At the r²SCAN level, orthorhombic AlYN2 (space group Pmc2_1, orthorhombic) shows a formation energy of -1.56 eV per atom. According to HSE06+D3, orthorhombic ordered Sb2Te1.5S1.5 (space group Pmc2_1, orthorhombic) has a formation energy of -0.17 eV per atom. According to r²SCAN, orthorhombic ZrLa2O5 (space group Pnma, orthorhombic) has a formation energy of -3.74 eV per atom. According to r²SCAN, orthorhombic AgNa4F5 (space group Immm, orthorhombic) has a formation energy of -2.58 eV per atom. At the r²SCAN level, tetragonal AgTi3 (space group P4/nmm, tetragonal) shows a formation energy of 0.03 eV per atom. In the lab, MnF2 (P42/mnm) shows a formation enthalpy of -189 kcal/mol (single crystal, 298 K). According to r²SCAN, rutile-type manganese(II) fluoride has a formation energy of -2.89 eV per atom. At the HSEsol level, orthorhombic Ga4CdBaO8 (space group Imm2, orthorhombic) shows a formation energy of -2.07 eV per atom. Experiment gives MnBr2 (P-3m1) a formation enthalpy of -379 kJ/mol (trigonal, 298 K). According to r²SCAN+U+rVV10, trigonal manganese(II) bromide (space group P-3m1, trigonal) has a formation energy of -1.26 eV per atom.